DFT results

With HSE06, we obtain for KRe2O4F7 [P2/c] a calculated E$_{g}$^dir of 4.80 eV, a calculated E$_{g}$ (with SOC) of 4.73 eV and a calculated minimum vertical band gap in the presence of SOC of 4.73 eV.
With r²SCAN + spin-orbit coupling, we obtain for CrMn [Pm-3m] a m$_{L}$(Cr) with spins along the a direction of -0.018 μ_B and a m$_{L}$(Mn) with spins along the a direction of 0.002 μ_B.
With r²SCAN+rVV10, we obtain for NbO$_{2}$Br [Pnma] an electric field gradient V$_{zz}$ at Nb of -15.0 ×10²¹ V/m², a Nb quadrupolar asymmetry parameter η$_{Q}$ of 0.93, a magnitude of e²qQ/h at the Nb site of 116 MHz, a highest NQR transition frequency for Nb of 17.9 MHz, an electric field gradient V$_{zz}$ at Br of -25.4 ×10²¹ V/m² and a Br quadrupolar asymmetry parameter η$_{Q}$ of 0.22.
With r²SCAN, we obtain for RhNiCaAs$_{2}$ [I-4m2] an E$_{f}$ of -0.74 eV/atom.
With r²SCAN+U, we obtain for SrCo3O(PO4)3 [P21/m] a bulk/shear modulus ratio of 2.28, a longitudinal acoustic velocity of 6.18 km s⁻¹, a sound velocity v$_{T}$ (shear mode) of 3.25 km s⁻¹, a mean sound velocity v$_{m}$ of 3.63 km s⁻¹, a Debye temperature θ$_{D}$ of 474 K and a minimum lattice thermal conductivity of 1.4 W/mK.
Calculations on PtYLa [P4/nmm] with r²SCAN yield a C$_{11}$ of 88.1 GPa, a C$_{12}$ of 42.8 GPa, a C$_{13}$ of 56.1 GPa, a C$_{33}$ of 113 GPa, a C$_{44}$ of 2.7 GPa and a C$_{66}$ of 23.1 GPa.
With r²SCAN, we obtain for Ni$_{7}$Hf [Fm-3m] an ε$_{2}$^inter(0.5 eV) of 77, an ε$_{2}$^inter(0.75 eV) of 58, an ε$_{2}$^inter(1 eV) of 61, an ε$_{2}$^inter(1.25 eV) of 48, an ε$_{2}$^inter(1.5 eV) of 31 and an ε$_{2}$^inter(2 eV) of 20.
With r²SCAN, we obtain for ZrScCa$_{2}$O$_{6}$ [P2$_{1}$/c] a distance between the nearest zirconium and oxygen atoms of 2.08 Å, a distance between the nearest scandium and oxygen atoms of 2.10 Å and a distance between the nearest calcium and oxygen atoms of 2.32 Å.